DFT results

r²SCAN run on C adatom sitting over a second-layer C, with a dangling bond and three Si back-bonds, near the SiO2 interface on polar 4H-SiC faces, 0.5 Å into the amorphous SiO2 from interface 1, the Si face, (0001), of 4H-SiC against SiO2, total charge +1, reaction: among the atoms of C-H + H in a bond of the channel, a step that breaks C-H, Si-C and Si-H and forms C-Si and C-H (remark: one path at one site in one model; the same calculation in HSE06 missed its lab check) finished: initial-state energy vs. neutral dangling bond plus gaseous H2 plus a hole at EV of 4H-SiC = -1.50 eV, final-state energy referenced to the neutral dangling bond on its own, gaseous H2 and a hole at the valence-band top of 4H-SiC = -4.06 eV